We ran SevenNet-0 (machine-learned potential) on VHfTaS6 [R-3] (R-3 order with 100% unlike pairs) (remark: doubtful: it includes the strain energy of another functional's geometry) and found that its relative energy E_rel (reference: R3 ordering) is 0.284 meV/atom.

When rhombohedral PtNi3S6 [R-3] (R-3 site ordering, fraction of unlike pairs = 12%) is calculated with PET-OMat-S (machine-learned potential), the relative energy E_rel (reference: R3 ordering) is 4.914 meV/atom.

When ScIn3S6 [R32] (R32 order with 38% unlike pairs) is calculated with vdW-DF-cx (remark: doubtful: it includes the strain energy of another functional's geometry), the relative energy E_rel (reference: R3 ordering) is -0.289 meV/atom.

We ran rVV10 on As3SeS2Cl3 [P1] (P1 order with 33% unlike pairs) and found that its relative energy E_rel (reference: R3 ordering) is 76.18 meV/atom.

We ran revTPSS on rhombohedral Li2SiWO6 [R-3] (R-3 site ordering, fraction of unlike pairs = 0%) (remark: doubtful: it includes the strain energy of another functional's geometry) and found that its relative energy E_rel (reference: R3 ordering) is 172.2 meV/atom.

We ran r²SCAN on Cd2SiGeO6 [R-3] (R-3 order with 0% unlike pairs) and found that its relative energy E_rel (reference: R3 ordering) is 11.87 meV/atom.

We ran LDA on triclinic Rh4BiP3S4 [P1] (P1 site ordering, fraction of unlike pairs = 42%) (remark: doubtful: it includes the strain energy of another functional's geometry) and found that its relative energy E_rel (reference: R3 ordering) is -9.408 meV/atom.

We ran r²SCAN+D3(BJ) on ZrTiSnS6 [R-3] (R-3 order with 0% unlike pairs) and found that its relative energy E_rel (reference: R3 ordering) is -10.20 meV/atom.

We ran MACE-MPA-0 (machine-learned potential) on HfZrSnSe6 [R-3] (R-3 order with 0% unlike pairs) (remark: doubtful: it includes the strain energy of another functional's geometry) and found that its relative energy E_rel (reference: R3 ordering) is -25.03 meV/atom.

We ran GAM on rhombohedral Ge2AlTaO6 [R-3] (R-3 site ordering, fraction of unlike pairs = 100%) (remark: doubtful: it includes the strain energy of another functional's geometry) and found that its relative energy E_rel (reference: R3 ordering) is 0.482 meV/atom.